Cu<sub>4</sub>Ag<sub>2</sub>Ca (space group I4/mmm, no. 139) was studied in r²SCAN+D4 (remark: doubtful: it includes the strain energy of another functional's geometry), where its enthalpy of formation equals 0.0 eV per atom.
FrScTe2 (space group P63/mmc) was studied in r2SCAN, where its enthalpy of formation equals -1.4 eV per atom.